Calculated properties

formula	space group	system	method	result	experiment
orthorhombic WSc2O6	Pnma	-	DFT-r2SCAN	static dielectric constant ε_0 26.1	-
monoclinic gallium antimonate (GaSbO4)	P2/c	-	DFT-HSE06	magnetic moment 0.00 μ_B/atom	-
trigonal Al2LiKB2O7	P312	-	a learned potential, harmonic, on a structure that the potential relaxed and DFT didn't	wavenumber of the lowest-lying q = 0 optical phonon computed with an ML potential (negative for an unstable mode) 69 cm⁻¹; highest zone-centre mode wavenumber from an ML force field neglecting LO/TO splitting 1286 cm⁻¹; phonon ω_min over cell-doubling q (ML potential, < 0 if imaginary) 32 cm⁻¹; largest imaginary phonon frequency from a machine-learning potential (given as negative, 0 if none) 0 cm⁻¹; maximum phonon frequency (machine-learning potential) 1426 cm⁻¹; MLIP-predicted mean phonon wavenumber 528 cm⁻¹	-
tetragonal sodium lanthanum oxide (NaLaO2)	I4_1/amd	-	a calculation of effective masses (r2SCAN on HSE06's structure, without spin-orbit coupling)	splitting between the spin-up and spin-down valence band maxima 0.00 eV	-
hexagonal Al3Pd2Pr	P6/mmm	(11-21)-oriented surface	DFT-r2SCAN	γ_surf 1.51 J/m2	-
orthorhombic Co3VB4	Pmm2	-	DFT-r2SCAN	heat of formation -0.37 eV/atom	-
trigonal LiNa2F3	P-3m1	-	DFT-PBEsol	cell volume per atom 10.9 Å^3/atom	-
orthorhombic Ni2La	Cmmm	-	DFT-r2SCAN	ρ 7.45 g/cm3; atomisation energy per atom 4.67 eV/atom; density of states at the Fermi energy 0.729 per eV per atom	-
cubic Al2HgO4	Fd-3m	-	r2SCAN+rVV10	cell volume per atom 10.7 Å^3/atom	-
BaCu2As2	I4/mmm	-	DFT-r2SCAN	minimum principal-axis plasma energy ħω_p,min 3.37 eV; solar absorptance α_s (flat surface) 49 %; −Re(ε)/Im(ε) at a wavelength of 633 nm 0.00; reflectance at 633 nm 34 %; T_vis (daylight, 10 nm thick film) 62 %; polarised reflectance contrast ΔR at 633 nm 45 points	-
monoclinic antimony(III) fluoride (SbF3)	C2	-	HSE06+D3	computed smallest direct band-gap energy E_g,dir 5.87 eV; ρ 4.13 g/cm3; formation energy ΔE_cp relative to the most competing phases 36 meV per atom	SbF3 (Ama2): density = 4.38 g/cm³ (288 to 298 K)
LuTa2B6	P6/mmm	-	DFT-r2SCAN	cell volume per atom 9.6 Å^3/atom	-
orthorhombic silicon monotelluride (SiTe)	Cmc2_1	-	r2SCAN+rVV10 with independent particles and HSE06's gap	high-frequency dielectric constant ε_∞ in the independent-particle approximation 10.66; difference in optical absorption threshold between polarizations 0.43 eV; maximum theoretical power conversion efficiency (PCE) of a solar absorber layer 30 nm thick 10.3 %; absorption coefficient at 589 nm 15.30 per μm	-
monoclinic Hg3BrF5	Cm	-	r2SCAN+D4	magnetic moment 0.00 μ_B/atom	-
tetragonal PbIn4AgNa	P4/mmm	-	anisotropic Eliashberg theory in PBEsol	T_c (aniso. Eliashberg) 3.3 K	-
trigonal Cd2BaSb2	P-3m1	-	r2SCAN+rVV10	average electron effective mass 0.12 m₀	-